DFT results

compound	system	theory	remark	ΔG of the reactant complex vs. separated reactants (25 °C) [kJ/mol]	G(TS1) − G(separated reactants) for Si–F bond formation with H transfer at 25 °C [kJ/mol]	relative free energy ΔG of the adduct IM1 at 25 °C (separated reactants taken as zero) [kJ/mol]	ΔG(separated reactants → TS2) at 25 °C (H transfer) [kJ/mol]	ΔG(separated reactants → adduct Int2) at 25 °C [kJ/mol]	Gibbs free energy change from the isolated reactants to transition state 3 (silicon–oxygen bond scission) at 25 °C [kJ/mol]
aqueous Si(OH)₃-OSi(OH)₃ + HF₂⁻ reaction (Si–O cleavage, SiO₂ cluster model)	with 3 extra explicit water molecules and 1 M etchant, via an associative route	LC-ωPBE-D3(BJ)/SMD//B3LYP-D4	this method missed its lab check	-4.1	44.8	25.8	37.2	34.7	43.8